Calculated properties

CGe3SiSn3 (Amm2) was studied in DFT (PBEsol), where its DOS near E_F (about ±0.4 eV) equals 0.236 states/eV per atom, its isotropic shear modulus μ (Hill approximation) equals 27.19 GPa, its aggregate Young's modulus Y (VRH) equals 71.29 GPa, its max. Γ phonon freq. (computed cell) equals 488.3 1/cm, its VRH Poisson's ratio equals 0.311 and its empirical-model Hv equals 4.105 GPa. Within rMS-RPBEl, Mg6NiPd4Pt (I4/mmm) is found to have a DOS near E_F (about ±0.4 eV) of 0.298 states/eV per atom. Ag3AuCa2In2 (P-4m2) was studied in r2SCAN meta-GGA, where its DOS near E_F (about ±0.4 eV) equals 0.387 states/eV per atom, its max. Γ phonon freq. (computed cell) equals 200.7 1/cm and its enthalpy of mixing ΔH_mix from the Fm-3m end members CaAg2In and CaAu2In equals -4.177 meV atom⁻¹. Within r2SCAN meta-GGA, C5GeSi5Sn (P3m1) (-0.8% biaxial strain parallel to (0001)) is found to have a DOS near E_F (about ±0.4 eV) of 0.106 states/eV per atom, a strain energy of 2.077 meV atom⁻¹ and a mean in-plane stress σ_∥ (positive = tensile) of -3.234 GPa.